Simulation summary

formula & space group & system & theory & volume [Å³/atom] \\
\hline
Sc$_4$C$_2$SbAs & P$\bar{6}$m2 & -1% equibiaxial strain in (11$\bar{2}$0) & PBEsol & 16.5 \\